Calculated properties

compound, case, method, remark, result
perovskite SrTiO3 with 2 Nd for Sr and 1 Sr vacancy in 4 formula units, "lowest arrangement found, stress-free, space group Cm", r2SCAN+rVV10, not checked against measurements, maximum O displacement from the ideal position 0.44 angstrom
perovskite SrTiO3 with 1 Sc for Ti and 1 F for O in 4 formula units, "lowest arrangement found, stress-free, space group P1", r2SCAN+rVV10, not checked against measurements, maximum O displacement from the ideal position 0.47 angstrom; maximum F displacement from the ideal position 0.43 angstrom
perovskite SrTiO3 with 2 In for Ti and 1 O vacancy in 4 formula units, "lowest arrangement found, stress-free, space group Cm", r2SCAN+rVV10, not checked against measurements, maximum O displacement from the ideal position 0.77 angstrom
perovskite SrTiO3 supercell of 4 formula units with 1 Ti replaced by W and 1 Sr removed, "most stable configuration found, fully relaxed cell, P1 symmetry", r2SCAN+rVV10, not checked against measurements, maximum O displacement from the ideal position 0.30 angstrom
"(Al, Ta) co-doped rutile TiO2 with 1 Al and 1 Ta on Ti sites in 8 formula units", "film orientation: (101), in-plane lattice: clamped to MoO2, space group: P1, configuration: lowest in energy found", r2SCAN+rVV10, not checked against measurements; for one orientation of the dopants, maximum O displacement from the ideal position 0.11 angstrom